Computed values

compound	space group	functional	result
MnFe2(PO4)2·2H2O	P-1	r²SCAN+U	average volume per atom 9.3 A^3/atom
NaScS2	R-3m	DFT-r2SCAN	m*<sub>DOS</sub> (electrons) 2.0 m₀; CB effective density of states at 300 K 7e+19 cm^-3; energy separation between the two lowest conduction bands 1.65 eV; hole mass 0.75 m₀; hole DOS effective mass 1.7 m₀; 300 K effective density of valence-band states N<sub>V</sub> 5.5e+19 cm^-3